crystal  space group  case  experiment  functional  remark  result
AgAl  R-3m  neutral Ag interstitial, 32-atom cell, Ag-rich  -  DFT (PBE)  doubtful: it includes the strain energy of another functional's geometry  defect formation energy 3.07 eV
B2 MgAg  Pm-3m  -  formation enthalpy = -37.6 kJ/mol (B2)  PBEsol+D3  doubtful: it includes the strain energy of another functional's geometry  heat of formation -0.35 eV/atom